An O vacancy (charge +1) in a-In-Ga-O (cation ratio In:Ga = 3:1) was studied in HSE06 on r2SCAN geometries (remark: not checked against measurements; a learned potential made the glass; such forms are almost never the stable ones; most sites may ionize in a larger cell), where its standard deviation of the full EPR spectrum due to In, Ga and H hyperfine coupling, averaged over 15 sites equals 168.6 mT, its SD of the complete ESR hyperfine pattern from In, Ga and H (minimum of 15 sites) equals 64.6 mT, its largest overall EPR linewidth (standard deviation) from In, Ga and H hyperfine interactions across 15 sites equals 610.6 mT and its site-to-site scatter (1σ, 15 sites) in the standard deviation of the entire EPR pattern arising from In, Ga and H hyperfine interactions equals 144.7 mT.

Within LAK on r2SCAN geometries, an O vacancy (charge +1; the missing O was bonded to 2 Ga and 1 Zn; nearest metals Ga at 1.8 Å, Ga at 1.8 Å, Zn at 2.2 Å, Ga at 3.2 Å and In at 3.4 Å) in amorphous InGaZnO4 with a low mass density of 5.24 g cm⁻³ (remark: not checked against measurements; a learned potential made the glass; this form is never the stable one in HSE06) is found to have a standard deviation of the complete electron paramagnetic resonance line shape from hyperfine coupling to indium, gallium and hydrogen nuclei of 41.9 mT, an RMS field spread σB of the whole In, Ga and H EPR hyperfine pattern about its center of gravity (largest single-nucleus contribution excluded) of 24.8 mT and a spin PR (fraction of the ~170-atom supercell) of 0.059.

Within r²SCAN, an O vacancy (charge +1; the missing O was bonded to 1 Ga and 3 Zn; nearest metals Zn at 1.6 Å, Zn at 1.7 Å, Zn at 2.4 Å, Ga at 3.1 Å and Ga at 3.3 Å) in amorphous Ga-Zn oxide (Ga:Zn = 1:1) (remark: not checked against measurements; a learned potential made the glass; this form is never the stable one in HSE06) is found to have a standard deviation of the complete electron paramagnetic resonance line shape from hyperfine coupling to indium, gallium and hydrogen nuclei of 2.7 mT, an RMS field spread σB of the whole In, Ga and H EPR hyperfine pattern about its center of gravity (largest single-nucleus contribution excluded) of 1.8 mT and a spin PR (fraction of the ~160-atom supercell) of 0.049.

Within r²SCAN, interstitial H (charge 0; as H on metal; nearest metals Zn at 1.7 Å, In at 2.2 Å, Zn at 2.6 Å, Ga at 3.0 Å and Ga at 3.2 Å) in amorphous In-Ga-Zn oxide (In:Ga:Zn = 5:1:3) (remark: not checked against measurements; a learned potential made the glass; the structure isn't a minimum in HSE06; this form is never the stable one in HSE06) is found to have a standard deviation of the complete electron paramagnetic resonance line shape from hyperfine coupling to indium, gallium and hydrogen nuclei of 20.8 mT, an RMS field spread σB of the whole In, Ga and H EPR hyperfine pattern about its center of gravity (largest single-nucleus contribution excluded) of 14.0 mT and a spin PR (fraction of the ~170-atom supercell) of 0.039.

Within HSE06 on r2SCAN geometries, an O vacancy (charge +1; the missing O was bonded to 2 Ga and 1 Zn; nearest metals Ga at 1.6 Å, Zn at 2.6 Å, Ga at 2.7 Å, Ga at 2.9 Å and Ga at 3.1 Å) in amorphous multicomponent oxide with In, Ga and Zn cations in a mole ratio of 1:2:1 (remark: not checked against measurements; a learned potential made the glass; this form is never the stable one in HSE06) is found to have a standard deviation of the complete electron paramagnetic resonance line shape from hyperfine coupling to indium, gallium and hydrogen nuclei of 129.4 mT, an RMS field spread σB of the whole In, Ga and H EPR hyperfine pattern about its center of gravity (largest single-nucleus contribution excluded) of 8.3 mT and a spin PR (fraction of the ~170-atom supercell) of 0.022.

An O vacancy (charge +1; the missing O was bonded to 1 In, 1 Ga and 1 Zn; nearest metals Zn at 1.8 Å, In at 1.9 Å, Ga at 2.4 Å, Zn at 3.0 Å and In at 3.3 Å) in amorphous multicomponent oxide with In, Ga and Zn cations in a mole ratio of 2:1:2 was studied in HSE06 on r2SCAN geometries (remark: not checked against measurements; a learned potential made the glass; this form is never the stable one in HSE06), where its standard deviation of the complete electron paramagnetic resonance line shape from hyperfine coupling to indium, gallium and hydrogen nuclei equals 103.1 mT, its RMS field spread σB of the whole In, Ga and H EPR hyperfine pattern about its center of gravity (largest single-nucleus contribution excluded) equals 11.2 mT and its spin PR (fraction of the ~160-atom supercell) equals 0.050.

An O vacancy holding one H (charge 0; as H on metal; the missing O was bonded to 3 Ga; nearest metals Ga at 1.7 Å, Ga at 2.2 Å, Ga at 2.4 Å, Ga at 3.1 Å and Zn at 3.5 Å) in a-Ga-Zn-O (cation ratio Ga:Zn = 5:1) was studied in LAK on r2SCAN geometries (remark: not checked against measurements; a learned potential made the glass; this form is never the stable one in HSE06), where its standard deviation of the complete electron paramagnetic resonance line shape from hyperfine coupling to indium, gallium and hydrogen nuclei equals 160.3 mT, its RMS field spread σB of the whole In, Ga and H EPR hyperfine pattern about its center of gravity (largest single-nucleus contribution excluded) equals 8.8 mT and its spin PR (fraction of the ~170-atom supercell) equals 0.022.

An O vacancy holding one H (charge 0; as H on metal; the missing O was bonded to 2 In, 1 Ga and 1 Zn; nearest metals Zn at 1.9 Å, Ga at 2.0 Å, In at 2.1 Å, In at 2.2 Å and Ga at 3.7 Å) in amorphous multicomponent oxide with In, Ga and Zn cations in a mole ratio of 3:1:2 was studied in HSE06 on r2SCAN geometries (remark: not checked against measurements; a learned potential made the glass; it may ionize in a larger cell; this form is never the stable one in HSE06), where its standard deviation of the complete electron paramagnetic resonance line shape from hyperfine coupling to indium, gallium and hydrogen nuclei equals 712.7 mT, its RMS field spread σB of the whole In, Ga and H EPR hyperfine pattern about its center of gravity (largest single-nucleus contribution excluded) equals 39.1 mT and its spin PR (fraction of the ~170-atom supercell) equals 0.029.

Within HSE06 on r2SCAN geometries, an O vacancy holding one H (charge 0; as H on metal; the missing O was bonded to 2 In and 1 Ga; nearest metals In at 1.7 Å, In at 2.0 Å, Ga at 2.2 Å, Zn at 3.4 Å and Zn at 3.5 Å) in amorphous In-Ga-Zn oxide (In:Ga:Zn = 1:3:2) (remark: not checked against measurements; a learned potential made the glass; this form is never the stable one in HSE06) is found to have a standard deviation of the complete electron paramagnetic resonance line shape from hyperfine coupling to indium, gallium and hydrogen nuclei of 492.1 mT, an RMS field spread σB of the whole In, Ga and H EPR hyperfine pattern about its center of gravity (largest single-nucleus contribution excluded) of 57.5 mT and a spin PR (fraction of the ~170-atom supercell) of 0.032.

Interstitial H (charge 0; as H on metal; nearest metals Zn at 1.7 Å, In at 2.2 Å, Zn at 2.4 Å, Zn at 2.6 Å and Zn at 3.2 Å) in amorphous multicomponent oxide with In, Ga and Zn cations in a mole ratio of 1:1:2 was studied in LAK on r2SCAN geometries (remark: not checked against measurements; a learned potential made the glass; the structure isn't a minimum in HSE06; this form is never the stable one in HSE06), where its standard deviation of the complete electron paramagnetic resonance line shape from hyperfine coupling to indium, gallium and hydrogen nuclei equals 20.1 mT, its RMS field spread σB of the whole In, Ga and H EPR hyperfine pattern about its center of gravity (largest single-nucleus contribution excluded) equals 13.6 mT and its spin PR (fraction of the ~160-atom supercell) equals 0.048.

Within HSE06 on r2SCAN geometries, interstitial H (charge 0; as H on metal; nearest metals Ga at 1.8 Å, Ga at 2.5 Å, Ga at 2.5 Å, Ga at 2.8 Å and Ga at 3.0 Å) in amorphous Ga2O3 (remark: not checked against measurements; a learned potential made the glass; this form is never the stable one in HSE06) is found to have a standard deviation of the complete electron paramagnetic resonance line shape from hyperfine coupling to indium, gallium and hydrogen nuclei of 18.9 mT, an RMS field spread σB of the whole In, Ga and H EPR hyperfine pattern about its center of gravity (largest single-nucleus contribution excluded) of 9.0 mT and a spin PR (fraction of the ~180-atom supercell) of 0.019.

An O vacancy (charge +1; the missing O was bonded to 1 In, 1 Ga and 1 Zn; nearest metals Zn at 1.7 Å, Ga at 1.9 Å, In at 2.7 Å, Zn at 3.3 Å and Zn at 3.3 Å) in amorphous multicomponent oxide with In, Ga and Zn cations in a mole ratio of 5:1:6 was studied in r²SCAN (remark: not checked against measurements; a learned potential made the glass; it may ionize in a larger cell; this form is never the stable one in HSE06), where its standard deviation of the complete electron paramagnetic resonance line shape from hyperfine coupling to indium, gallium and hydrogen nuclei equals 61.2 mT, its RMS field spread σB of the whole In, Ga and H EPR hyperfine pattern about its center of gravity (largest single-nucleus contribution excluded) equals 18.7 mT and its spin PR (fraction of the ~160-atom supercell) equals 0.056.